First-principles data

[HSE06] stibnite antimony sulfide, Pb atom occupying a Sb lattice site (Pb(Sb)), Wyckoff position 4c, coordinated by 6 S at an average distance of 2.84 Å (remark: not checked against measurements): maximum stable charge state, q_max = 1 e, lowest thermodynamically stable charge state = -1 e
[DD-RSH-CAM] Mg3CdTe4 (space group #215), Cu interstitial (Cu(i)), ordered phase of the alloy (remark: a lower state may be missing; a further charge may be stable; this method missed its lab check): maximum stable charge state, q_max = 1 e, lowest thermodynamically stable charge state = -1 e
[DD-RSH-CAM] Al4Sb3As (space group #215), Pd interstitial (Pd(i)), ordered phase of the alloy (remark: a lower state may be missing; this method missed its lab check): maximum stable charge state, q_max = 1 e, lowest thermodynamically stable charge state = 0.00 e
[HSE06] zinc-blende ZnSe (space group F-43m), Bi on Se's site (remark: a charge may not be stable; a further charge may be stable; not checked against measurements): maximum stable charge state, q_max = 3 e
[r2SCAN with HSE06 band edges] MgZn3Se4 (space group P-43m), Ni on Mg's site, an ordered alloy (remark: this method missed its lab check): maximum stable charge state, q_max = 1 e, lowest thermodynamically stable charge state = -1 e
[r2SCAN+rVV10 with HSE06 band edges] orthorhombic Sb2Se3 (space group Pnma), interstitial Ar (remark: the carriers may be the host's own; a lower state may be missing; the guest may have taken a host atom's site; a further charge may be stable): maximum stable charge state, q_max = 2 e
[HSE06] Aurivillius-phase strontium bismuth tantalate (space group #36), C atom occupying a Sr lattice site (C(Sr)) (remark: a further charge may be stable): maximum stable charge state, q_max = 2 e, lowest thermodynamically stable charge state = 0.00 e
[DD-RSH-CAM] GaAl3P4 (space group #215), Mg interstitial (Mg(i)), ordered phase of the alloy (remark: a further charge may be stable; a lower state may be missing; this method missed its lab check): maximum stable charge state, q_max = 2 e, lowest thermodynamically stable charge state = 0.00 e
[HSE06] MgZnSe2 (space group #115), Pt atom occupying a Zn lattice site (Pt(Zn)), ordered phase of the alloy: maximum stable charge state, q_max = 1 e, lowest thermodynamically stable charge state = -2 e
[r2SCAN with HSE06 band edges] Al7BN8 (space group #8), Ag atom occupying an Al lattice site (Ag(Al)), ordered-alloy cell, site 4b, N coordination number 4, mean interatomic distance to these N atoms 1.90 Å: maximum stable charge state, q_max = 3 e, lowest thermodynamically stable charge state = -2 e
[DD-RSH-CAM] tetragonal BTO, C atom occupying an O lattice site (C(O)), Wyckoff position 2c, coordinated by 2 Ti at an average distance of 1.99 Å (remark: the perfect host is probably unstable at 0 K; a further charge may be stable): maximum stable charge state, q_max = 6 e
[r2SCAN with HSE06 band edges] WO3 (tungsten(VI) oxide) (space group #14), Pd atom occupying a W lattice site (Pd(W)) (remark: a charge may not be stable; a further charge may be stable; the carriers may be the host's own): maximum stable charge state, q_max = 2 e
[HSE06] c-boron arsenide, K atom occupying a B lattice site (K(B)): maximum stable charge state, q_max = 1 e, lowest thermodynamically stable charge state = -2 e